Relaxed structures from a DFT study of antisite disorder in Zr3Al (Pm-3m); long-range order parameter 0.74, where 1 is ordered and 0 random

They can include metastable forms, forms that only their symmetry keeps from distorting, and reference structures, such as a clean host or a free molecule. Many lattices were held, and may come from another functional. Learned potentials proposed many of the starting structures, and made any amorphous part.

A periodic cell (52 Al and 156 Zr atoms), relaxed in PBEsol with the lattice free:
208
Lattice="-0.0001 -13.0179 -8.634 0.0024 -8.6807 12.9542 -17.4662 0.0013 -0.0022" pbc="T T T"
Al -8.726 -13.03 -8.594
Al -4.388 -13.021 -8.613
Zr -15.222 -12.999 -6.509
Zr -10.946 -13.032 -6.459
Zr -2.147 -13.028 -6.469
Zr -17.451 -10.836 -6.464
Zr -13.095 -10.839 -6.487
Al -6.576 -13.047 -6.369
Zr -4.433 -10.97 -6.4
Zr -8.661 -10.935 -6.386
Al -17.412 -13.003 -4.361
Al -6.578 -15.194 -4.296
Zr -15.264 -15.078 -4.315
Zr -10.924 -15.128 -4.323
Zr -2.177 -15.056 -4.285
Al -13.07 -13.017 -4.316
Al -8.719 -13.038 -4.307
Al -4.441 -13.04 -4.27
Zr -2.207 -10.967 -4.264
Zr -15.24 -10.901 -4.302
Zr -10.925 -10.871 -4.318
Zr -6.572 -10.88 -4.303
Al -13.1 -8.687 -4.318
Al -8.727 -8.677 -4.331
Al -4.351 -8.704 -4.306
Zr -0.011 -8.721 -4.11
Zr -4.477 -15.21 -2.27
Zr -8.68 -15.187 -2.244
Zr -4.41 -10.87 -2.19
Zr -8.733 -10.834 -2.199
Zr -10.892 -8.65 -2.208
Zr -6.562 -8.64 -2.212
Zr -13.066 -6.508 -2.155
Zr -8.678 -6.477 -2.199
Zr -4.473 -6.493 -2.173
Zr -15.248 -4.308 -2.163
Zr -10.871 -4.328 -2.191
Zr -6.585 -4.274 -2.18
Zr -15.21 -17.278 -2.079
Zr -13.016 -15.172 -2.126
Zr -0.028 -15.01 -2.114
Zr -15.151 -13.02 -2.137
Zr -10.883 -13.015 -2.137
Zr -6.656 -13.05 -2.117
Al -2.36 -13.049 -2.13
Zr -0.027 -11.061 -2.106
Zr -13.028 -10.836 -2.126
Zr -15.165 -8.734 -2.136
Zr -2.317 -8.649 -2.129
Zr -17.439 -6.401 -2.129
Zr -2.217 -4.344 -2.133
Zr -17.46 -8.738 -0.153
Al -4.427 -17.361 -0.057
Zr -0.056 -17.445 -0.122
Al -13.015 -17.356 -0.02
Al -8.729 -17.401 0.012
Zr -6.651 -15.309 0.01
Zr -10.841 -15.214 -0.014
Zr -2.273 -15.114 -0.026
Al -13.012 -13.023 0.043
Al -8.737 -13.018 0.021
Zr -4.492 -13.05 0.03
Zr -2.269 -10.985 0.01
Zr -10.861 -10.829 -0.006
Zr -6.642 -10.759 0.011
Al -13.04 -8.684 0.036
Al -8.732 -8.653 -0.01
Al -4.418 -8.714 0.024
Zr -15.22 -6.51 0.02
Zr -10.859 -6.501 -0.041
Zr -6.559 -6.496 0.007
Zr -2.292 -6.45 0.036
Al -13.038 -4.35 0.017
Al -8.705 -4.308 0.007
Al -4.422 -4.285 0
Al -0.025 -4.296 0.012
Zr -15.21 -2.194 -0.041
Zr -10.872 -2.167 0.035
Zr -6.557 -2.106 0.038
Zr -2.274 -2.117 -0.013
Zr -15.217 -15.145 0.059
Al -17.427 -13.049 0.058
Zr -15.197 -10.913 0.063
Zr -4.409 -19.597 2.149
Zr -0.062 -10.971 2.149
Zr -8.726 -6.5 2.094
Zr -0.018 -6.514 2.096
Zr -15.28 -4.349 2.079
Zr -13.071 -2.165 2.119
Zr -8.724 -19.582 2.22
Zr -13.022 -19.516 2.152
Zr -0.082 -19.457 2.199
Zr -10.898 -17.378 2.156
Zr -6.52 -17.44 2.151
Zr -15.255 -17.32 2.167
Zr -2.281 -17.349 2.154
Zr -13.02 -15.197 2.195
Zr -8.742 -15.184 2.188
Zr -4.362 -15.213 2.176
Zr -0.074 -15.146 2.175
Al -2.271 -13.062 2.156
Zr -15.156 -13.027 2.223
Zr -10.876 -12.992 2.208
Zr -6.665 -12.994 2.182
Zr -4.38 -10.862 2.201
Zr -12.974 -10.842 2.204
Zr -8.787 -10.814 2.234
Zr -15.237 -8.744 2.185
Zr -2.245 -8.697 2.153
Zr -10.857 -8.648 2.216
Zr -6.591 -8.631 2.233
Zr -13.003 -6.542 2.151
Zr -4.427 -6.495 2.206
Zr -10.816 -4.373 2.195
Zr -6.58 -4.376 2.232
Zr -2.228 -4.247 2.155
Zr -8.615 -2.159 2.229
Zr -17.437 -2.144 2.156
Zr -4.517 -2.102 2.238
Zr -2.173 -10.951 4.241
Al -0.001 -8.755 4.24
Al -13.065 -21.693 4.317
Zr -2.253 -19.554 4.3
Zr -15.232 -19.462 4.297
Al -13.069 -17.355 4.323
Al -0.035 -17.342 4.337
Zr -15.3 -15.186 4.309
Zr -6.488 -15.165 4.293
Zr -2.21 -15.153 4.326
Al 0.003 -13.057 4.319
Al -13.056 -13.012 4.337
Al -8.738 -13.049 4.346
Al -4.368 -13.042 4.343
Zr -15.354 -10.916 4.295
Zr -6.511 -10.937 4.343
Al -10.904 -10.823 4.319
Al -13.084 -8.669 4.296
Al -4.378 -8.692 4.282
Al -8.729 -8.605 4.289
Zr -15.345 -6.556 4.28
Al -10.858 -6.487 4.278
Al -6.631 -6.482 4.277
Zr -2.113 -6.548 4.255
Zr -13.112 -4.391 4.306
Al -8.74 -4.398 4.308
Al -4.358 -4.332 4.284
Zr -10.904 -19.565 4.373
Zr -6.51 -19.637 4.408
Zr -8.689 -17.359 4.371
Al -4.405 -17.392 4.357
Zr -10.906 -15.239 4.389
Zr -17.42 -4.28 4.449
Zr -6.665 -8.541 6.318
Zr -17.455 -10.897 6.442
Zr -12.995 -10.816 6.411
Zr -8.803 -10.843 6.385
Zr -4.394 -10.782 6.382
Zr -15.231 -8.742 6.399
Zr -2.194 -8.736 6.352
Zr -10.824 -8.584 6.361
Zr 0.001 -6.628 6.424
Zr -13.039 -6.545 6.43
Al -8.745 -6.512 6.385
Zr -4.424 -6.538 6.356
Zr -10.806 -4.458 6.43
Zr -6.63 -4.47 6.392
Zr -2.318 -4.359 6.443
Zr -2.229 -17.412 6.497
Zr -15.261 -17.333 6.482
Zr -13.09 -15.193 6.473
Zr -4.391 -15.182 6.53
Zr -0.002 -15.147 6.481
Zr -6.596 -13.057 6.487
Zr -15.229 -13.011 6.477
Zr -10.904 -12.975 6.453
Zr -2.174 -12.966 6.536
Zr -10.927 -17.39 6.559
Zr -6.499 -17.307 6.581
Zr -8.701 -15.152 6.555
Zr -6.633 -10.703 8.523
Al -4.44 -8.678 8.544
Zr -10.957 -15.163 8.624
Zr -2.141 -15.173 8.633
Al -17.454 -12.976 8.644
Al -13.057 -12.989 8.624
Al -8.715 -12.975 8.616
Zr -4.437 -12.926 8.634
Zr -15.204 -10.865 8.608
Zr -10.879 -10.793 8.61
Al -13.03 -8.668 8.575
Al -8.766 -8.648 8.573
Zr -2.328 -6.589 8.626
Zr -15.161 -6.491 8.616
Zr -10.847 -6.516 8.607
Zr -6.611 -6.543 8.573
Zr -15.238 -15.152 8.652
Al -6.541 -15.13 8.654
Zr -2.173 -10.758 8.674
Zr -17.437 -8.583 8.759
Zr -6.658 -8.675 10.736
Zr -0.058 -10.881 10.789
Zr -13.021 -10.843 10.797
Zr -8.74 -10.831 10.776
Zr -4.396 -10.733 10.808
Zr -15.136 -8.668 10.777
Zr -10.891 -8.681 10.803
Al -2.192 -8.662 10.816
Zr -17.434 -8.671 12.817

A periodic cell (52 Al and 156 Zr atoms), relaxed in PBEsol with the lattice free:
208
Lattice="-13.0121 -8.7587 -4.3104 -8.6841 4.3957 12.9272 -4.3495 13.1515 -8.6109" pbc="T T T"
Al -17.332 4.402 -12.894
Zr -15.214 4.383 -10.709
Zr -13.014 6.662 -10.749
Zr -8.492 8.733 -8.669
Zr -15.189 2.177 -8.571
Al -17.357 4.4 -8.62
Al -13.014 4.38 -8.627
Zr -10.832 6.549 -8.632
Zr -15.156 6.555 -8.629
Al -12.974 8.804 -8.639
Zr -6.528 11.054 -8.598
Zr -19.495 4.433 -6.559
Zr -15.215 8.827 -6.584
Zr -15.195 4.384 -6.479
Zr -13.014 6.55 -6.515
Zr -17.366 6.606 -6.531
Zr -10.842 8.761 -6.481
Zr -15.184 -0.014 -6.4
Zr -10.921 -0.046 -6.402
Zr -8.702 2.137 -6.435
Zr -17.351 2.202 -6.438
Zr -13.019 2.189 -6.417
Zr -10.843 4.358 -6.445
Zr -8.69 6.541 -6.432
Zr -8.656 10.897 -6.416
Zr -4.34 10.953 -6.4
Zr -6.482 13.156 -6.41
Zr -12.997 -2.158 -6.282
Zr -6.509 8.723 -6.332
Zr -6.483 2.162 -4.39
Zr -19.509 2.253 -4.354
Zr -19.506 6.635 -4.354
Zr -15.248 6.558 -4.364
Al -17.344 8.771 -4.37
Al -12.998 -4.353 -4.26
Al -10.791 -2.145 -4.277
Al -8.659 0.008 -4.292
Al -17.351 0.056 -4.278
Zr -10.849 2.245 -4.262
Zr -15.203 2.253 -4.293
Al -17.402 4.419 -4.337
Al -13.035 4.416 -4.303
Al -8.669 4.355 -4.287
Al -4.332 4.386 -4.263
Zr -10.825 6.526 -4.286
Zr -6.51 6.552 -4.271
Al -8.703 8.714 -4.271
Zr -13.042 8.764 -4.321
Zr -15.262 10.934 -4.29
Zr -10.805 10.934 -4.327
Zr -6.523 10.924 -4.256
Al -8.677 13.13 -4.305
Zr -15.2 -2.164 -4.222
Al -13.022 0.037 -4.244
Zr -2.242 6.573 -4.216
Al -4.337 8.741 -4.245
Zr -10.881 13.18 -2.283
Zr -10.797 -4.276 -2.159
Zr -17.549 -2.141 -2.235
Zr -8.677 -2.144 -2.182
Zr -4.371 2.21 -2.165
Zr -17.393 2.259 -2.171
Zr -15.22 4.402 -2.153
Zr -6.541 4.356 -2.178
Zr -21.73 6.596 -2.187
Zr -17.378 6.562 -2.151
Zr -19.499 8.762 -2.189
Zr -17.361 10.903 -2.177
Zr -8.689 10.865 -2.163
Zr -13.056 10.989 -2.179
Zr -12.949 -6.531 -2.147
Zr -15.097 -4.362 -2.117
Zr -12.917 -2.152 -2.149
Zr -15.192 0.024 -2.146
Zr -10.822 -0.025 -2.141
Zr -6.509 0.022 -2.058
Zr -13.023 2.203 -2.14
Zr -8.641 2.185 -2.125
Zr -19.54 4.415 -2.138
Zr -10.844 4.402 -2.146
Zr -2.147 4.418 -2.098
Zr -13.052 6.531 -2.109
Zr -8.635 6.548 -2.082
Zr -15.264 8.725 -2.121
Zr -10.826 8.702 -2.09
Zr -6.528 8.728 -2.1
Zr -4.44 6.568 -2.032
Zr -15.244 -6.552 -0.092
Al -17.372 -4.333 -0.109
Zr -15.261 -2.167 -0.071
Zr -15.204 10.964 -0.053
Zr -10.928 10.951 -0.058
Al -13.01 13.179 -0.077
Zr -8.699 13.162 -0.08
Al -12.995 -4.351 -0.046
Zr -6.426 -2.171 0.002
Al -10.799 -2.13 -0.031
Al -13.011 0.026 -0.024
Al -8.679 0.032 0.015
Al -4.329 0.019 0.044
Zr -19.667 2.249 0.02
Zr -15.193 2.266 0.015
Zr -10.858 2.258 -0.045
Al -21.744 4.41 0.002
Al -17.41 4.366 0.047
Al -13.026 4.39 0.017
Al -8.65 4.361 0.03
Zr -15.228 6.546 0.022
Al -6.568 6.533 0.015
Al -17.406 8.729 0.014
Zr -21.676 8.787 0.019
Al -13.055 8.75 -0.028
Al -8.698 8.77 0.001
Zr -19.482 10.988 -0.011
Zr -10.878 15.355 -0.045
Zr -2.204 2.187 0.116
Zr -4.412 4.362 0.131
Zr -19.534 6.508 0.053
Zr -10.913 6.541 0.057
Zr -23.877 6.56 0.055
Zr -17.404 0.081 0.212
Zr -6.469 2.172 0.187
Zr -15.184 13.144 2.013
Zr -17.36 -6.489 2.099
Zr -15.169 -4.355 2.075
Zr -12.965 -2.177 2.05
Zr -8.713 -2.158 2.095
Zr -10.867 0.03 2.136
Al -4.3 2.105 2.142
Zr -12.977 2.223 2.104
Zr -8.625 6.56 2.101
Zr -10.842 8.753 2.116
Zr -6.574 8.794 2.08
Zr -17.361 10.904 2.121
Zr -13.006 10.901 2.125
Zr -8.719 10.952 2.081
Zr -17.394 -2.224 2.167
Zr -6.506 -0.003 2.162
Zr -15.068 0.069 2.17
Zr -19.713 0.167 2.241
Zr -8.715 2.242 2.189
Zr -19.628 4.299 2.227
Zr -10.896 4.34 2.213
Zr -15.16 4.402 2.159
Al -6.585 4.404 2.159
Zr -17.383 6.512 2.225
Zr -13.044 6.577 2.172
Zr -15.213 8.716 2.152
Zr -19.495 8.755 2.213
Zr -10.889 13.131 2.161
Zr -13.019 15.338 2.167
Al -21.732 2.263 2.311
Zr -17.383 2.347 2.286
Zr -23.807 4.318 2.266
Zr -21.694 6.567 2.263
Zr -6.415 2.208 4.136
Al -8.678 -0.024 4.238
Zr -17.403 0.078 4.201
Al -8.614 4.411 4.229
Al -17.356 -4.36 4.305
Zr -19.587 -2.184 4.337
Zr -15.121 -2.21 4.27
Al -13.001 0.021 4.285
Al -10.91 2.101 4.251
Al -13.034 4.418 4.331
Zr -10.816 6.641 4.252
Zr -6.542 6.58 4.294
Al -17.364 8.739 4.34
Al -12.983 8.78 4.313
Al -8.675 8.761 4.263
Zr -15.191 10.828 4.302
Zr -13.2 13.129 4.331
Al -21.709 0.081 4.393
Al -19.603 2.252 4.39
Zr -15.144 2.297 4.428
Al -21.718 4.351 4.4
Al -17.385 4.41 4.383
Zr -19.557 6.607 4.366
Zr -15.185 6.573 4.399
Zr -10.776 10.932 4.36
Zr -8.648 2.185 6.241
Zr -10.824 4.25 6.245
Zr -17.337 -2.118 6.445
Zr -15.118 0.062 6.436
Zr -10.842 0.074 6.37
Al -12.977 2.163 6.392
Zr -8.703 6.544 6.41
Zr -12.971 6.662 6.42
Zr -19.552 -4.359 6.456
Zr -21.702 -2.093 6.549
Zr -19.554 0.156 6.494
Zr -17.389 2.327 6.496
Al -15.181 4.429 6.473
Zr -6.503 4.373 6.453
Zr -15.2 8.764 6.491
Zr -10.77 8.871 6.495
Zr -13.024 10.925 6.524
Zr -10.904 2.118 8.528
Zr -15.079 2.28 8.474
Zr -12.854 4.396 8.464
Zr -19.496 -2.163 8.623
Al -13.014 0.001 8.572
Al -17.329 0.065 8.571
Zr -8.89 4.399 8.575
Zr -10.855 6.707 8.586
Zr -15.184 0.077 10.689
Zr -13.027 2.239 10.741
Zr -10.854 4.439 10.87

A periodic cell (52 Al and 156 Zr atoms), relaxed in PBEsol with the lattice free:
208
Lattice="-4.3383 13.0822 0.0103 0.0134 -0.0091 -17.2843 -17.3715 -4.3668 0.0113" pbc="T T T"
Zr -15.29 -2.164 -17.252
Zr -15.238 2.107 -17.268
Zr -6.401 6.506 -17.272
Zr -10.891 -2.121 -17.241
Al -13.086 -0.033 -17.248
Al -8.685 -0.009 -17.244
Zr -10.882 2.052 -17.206
Zr -6.448 2.087 -17.234
Al -13.077 4.326 -17.209
Al -8.658 4.29 -17.195
Al -10.887 6.48 -17.211
Zr -15.238 6.564 -17.221
Al -17.42 8.741 -17.249
Al -13.03 8.774 -17.217
Al -8.617 8.772 -17.226
Zr -10.811 11.038 -17.17
Zr -6.382 4.38 -15.22
Zr -8.732 6.573 -15.182
Zr -10.82 8.687 -15.152
Al -17.361 -2.18 -15.13
Zr -13.058 -2.192 -15.119
Zr -8.651 -2.124 -15.097
Zr -15.288 -0.064 -15.104
Al -6.48 0.003 -15.101
Zr -2.012 0.038 -15.136
Zr -8.658 2.073 -15.126
Zr -4.315 2.1 -15.147
Zr -17.396 2.199 -15.06
Zr -13.062 2.165 -15.08
Zr -10.877 4.342 -15.122
Zr -2.108 4.259 -15.138
Zr -19.57 4.364 -15.077
Zr -15.185 4.388 -15.064
Zr -12.955 6.548 -15.115
Zr -4.233 6.519 -15.13
Zr -17.447 6.6 -15.105
Zr -15.209 8.744 -15.129
Zr -6.463 8.697 -15.125
Zr -19.614 8.762 -15.121
Zr -4.324 10.828 -15.133
Zr -8.622 10.963 -15.125
Zr -10.923 0.016 -15.043
Al -10.801 2.228 -13.055
Zr -8.593 4.358 -13.09
Zr -15.3 -2.22 -12.999
Zr -10.914 -2.225 -12.999
Al -13.124 -0.048 -12.986
Al -8.642 0.009 -12.994
Al -4.259 -0.008 -12.98
Zr -15.322 2.119 -12.983
Zr -6.382 2.114 -13.036
Zr -2.08 2.136 -13.011
Al -4.283 4.311 -12.984
Al -17.398 4.387 -12.975
Al -13.057 4.377 -13.017
Al -10.79 6.539 -13.036
Zr -6.394 6.545 -13.01
Zr -15.282 6.601 -13.012
Al -17.427 8.738 -12.965
Al -13.011 8.743 -13.032
Al -8.654 8.718 -12.989
Al -4.312 8.705 -12.955
Zr -6.446 10.917 -12.968
Zr -10.791 10.991 -13.047
Al -17.397 -0.036 -12.949
Zr -19.519 2.141 -12.938
Zr -19.577 6.552 -12.946
Al -4.323 13.046 -12.898
Zr -10.886 0.034 -10.983
Zr -13.033 2.174 -11.004
Zr -10.826 4.375 -10.976
Zr -13.001 6.563 -10.974
Zr -8.688 2.213 -10.925
Zr -15.248 4.37 -10.899
Zr -8.677 6.489 -10.879
Zr -10.872 8.672 -10.887
Zr -12.997 10.888 -10.928
Zr -8.693 10.944 -10.85
Zr -17.37 -2.181 -10.757
Zr -13.095 -2.198 -10.835
Zr -15.252 -0.017 -10.825
Zr -6.482 0.046 -10.781
Zr -2.156 -0.018 -10.779
Zr -17.378 2.195 -10.784
Zr -4.244 2.157 -10.793
Zr -19.53 4.343 -10.791
Zr -6.413 4.315 -10.791
Zr -2.127 4.339 -10.786
Zr -17.384 6.532 -10.802
Zr -4.303 6.518 -10.803
Zr -19.522 8.706 -10.77
Zr -15.201 8.72 -10.85
Zr -6.475 8.694 -10.848
Zr -4.313 10.814 -10.766
Zr -10.862 -2.24 -8.7
Zr -8.876 0.033 -8.666
Zr -13.07 4.238 -8.699
Al -8.682 4.342 -8.705
Zr -10.908 6.46 -8.666
Zr -6.47 6.459 -8.652
Zr -15.212 6.554 -8.691
Al -13.037 8.697 -8.718
Zr -10.895 10.914 -8.687
Zr -17.342 -4.361 -8.583
Al -17.337 -0.012 -8.58
Al -4.324 0 -8.626
Zr -12.891 0.15 -8.627
Zr -19.507 2.153 -8.634
Zr -15.244 2.164 -8.608
Zr -6.489 2.225 -8.644
Zr -10.811 2.298 -8.644
Al -17.325 4.363 -8.62
Al -4.285 4.353 -8.605
Zr -19.482 6.466 -8.57
Al -17.381 8.719 -8.634
Zr -8.695 8.682 -8.58
Al -4.333 8.669 -8.609
Zr -6.514 10.856 -8.631
Zr -15.179 -2.159 -8.527
Zr -2.141 2.22 -8.524
Zr -10.964 8.746 -6.561
Al -17.339 -2.173 -6.472
Zr -6.538 0.018 -6.467
Zr -2.159 0.014 -6.459
Zr -17.417 2.236 -6.486
Zr -6.462 4.363 -6.468
Zr -8.738 6.407 -6.532
Zr -13.069 6.541 -6.479
Zr -15.186 8.701 -6.492
Zr -8.669 10.961 -6.453
Zr -12.958 -2.228 -6.449
Zr -8.743 -2.145 -6.448
Zr -15.197 0.062 -6.389
Al -13.077 2.189 -6.432
Zr -8.697 2.247 -6.372
Zr -4.336 2.195 -6.444
Zr -10.92 4.246 -6.415
Zr -19.503 4.283 -6.371
Zr -15.185 4.305 -6.395
Zr -2.093 4.395 -6.385
Zr -17.34 6.532 -6.449
Zr -4.261 6.51 -6.413
Zr -6.461 8.635 -6.428
Zr -19.49 8.736 -6.435
Zr -4.316 10.774 -6.422
Zr -10.903 0.129 -6.321
Zr -15.216 -2.171 -4.365
Zr -2.078 2.162 -4.37
Zr -8.841 8.588 -4.365
Al -21.683 8.684 -4.361
Zr -10.895 -2.192 -4.251
Al -17.351 0.038 -4.311
Al -13.064 0.021 -4.283
Al -8.701 0.021 -4.272
Al -4.3 0.007 -4.309
Al -19.474 2.132 -4.291
Zr -15.212 2.17 -4.285
Zr -6.457 2.153 -4.272
Al -4.311 4.342 -4.291
Al -17.339 4.351 -4.262
Zr -10.99 6.486 -4.302
Zr -19.505 6.572 -4.298
Al -17.34 8.732 -4.286
Al -4.345 8.673 -4.292
Zr -6.519 10.888 -4.299
Al -10.907 2.24 -4.222
Al -13.056 4.329 -4.235
Zr -8.739 4.412 -4.193
Zr -15.183 6.542 -4.233
Zr -6.518 6.499 -4.229
Zr -12.911 8.753 -4.197
Zr -10.824 10.992 -4.249
Zr -17.371 -2.227 -2.199
Zr -15.259 0.035 -2.191
Zr -10.929 0.02 -2.19
Zr -2.077 -0.025 -2.205
Zr -6.48 0.06 -2.181
Al -17.352 2.164 -2.174
Zr -4.214 2.17 -2.175
Zr -19.529 4.216 -2.227
Zr -15.183 4.265 -2.153
Zr -2.087 4.437 -2.208
Zr -4.304 6.507 -2.207
Zr -19.576 8.749 -2.167
Zr -4.291 10.826 -2.203
Zr -13.109 -2.18 -2.124
Zr -8.666 -2.086 -2.055
Zr -8.761 2.135 -2.076
Zr -10.919 4.324 -2.054
Zr -6.471 4.271 -2.051
Zr -17.385 6.621 -2.138
Zr -6.511 8.724 -2.122
Zr -8.675 10.941 -2.09
Zr -12.994 2.149 -2.03
Zr -13.036 6.525 -1.973
Zr -15.244 8.771 -2.041
Zr -8.707 6.53 -1.932
Zr -10.836 8.711 -1.912
Zr -17.388 4.315 -0.052
Al -17.378 0.013 -0.006
Al -4.249 0.014 -0.011
Zr -19.494 2.12 -0.009
Zr -2.051 2.177 -0.006
Al -4.253 4.313 -0.03
Zr -19.601 6.561 -0.034
Al -21.69 8.707 -0.022
Al -4.277 8.687 -0.037
Zr -6.429 10.929 0.008
